With r2SCAN+SOC, we obtain for orthorhombic Sn₅Ge₉ (space group Imm2, #44) a density of states within about 0.4 eV of the Fermi energy of 0.068 states/eV per atom. With GGA-PBEsol, we obtain for the (100) face of tetragonal LaYBi (space group P4/nmm, #129) (6.9 Å film) a vacuum work function of 3.16 eV.